TiGeTe in P4/nmm, tetragonal
functional: optB86b-vdW
volume per atom: 19.3 Å^3/atom

Li2HgGeTe4 in I-4
functional: r2SCAN+rVV10
magnetization M: 0.00 μ_B/atom

K2BH4 in P3m1
functional: r2SCAN+rVV10
magnetization M: 0.00 μ_B/atom

Zn2P2S6 in C2/m
functional: r2SCAN+D4, averaged at 300 K
⟨m<sub>h</sub>*⟩: 0.76 m0